We ran r2SCAN+D3(BJ) on the (110) Sc2InAlN4 surface (P4mm, #99) (4.5 Å film) and found that its surface energy γ is 1.3 J m-2.